ordered Ca₀.₅Sr₀.₅SbAs (Pm)
functional: HSE06 hybrid DFT
remark: doubtful: it includes the strain energy of another functional's geometry
energy of formation: -0.75 eV/atom